First-principles data

When a loss peak (mostly the O-H stretch of hydrogen-bonded OH bonded to Si) in the infrared difference spectrum (after less before, reacting groups only, field normal to the surface, 20 cm-1 line width) of the step O-H* + O-HfI3* → (O)2HfI2* + HI (earlier: HfI4 binds at O-H and loses I as HI) on amorphous SiO2 with 4.1 OH per nm² (1.5 nm² cell) is calculated with r2SCAN+rVV10 (remark: not checked against measurements; one small patch, and a learned potential made the glass; the product may have lower forms), the infrared intensity lost (per cell, as that of one line of the same height) is 25 km/mol.